monoclinic HfO2 (P21/c), Lu on Hf's site next to interstitial Cu, charge -2, atom: Lu with 7 O at 2.20 to 2.33 Å and 1 Cu at 2.60 Å, part of the defect | r2SCAN | ground-state Bader charge of Lu: 2.14 e